First-principles data

Formula & Case & Functional & Remark & Binding energy (positive if bound) relative to interstitial F 5.0 Å into the amorphous InGaZnO4 (Fermi level at mid-gap of amorphous InGaZnO4) [eV] & Binding energy (positive if bound) relative to interstitial F 5.0 Å into the amorphous InGaZnO4 (Fermi level at the CBM of amorphous InGaZnO4) [eV] \\
\hline
Sn_Ga-F complex near the a-HfO2/a-InGaZnO4 interface & within non-crystalline InGaZnO4, 1.1 Å from interface no. 1 & DFT (r2SCAN) & one site in one model; a lower state of another sort isn't counted; includes a wider rearrangement of the stack; not checked against measurements & 0.30 & 0.28 \\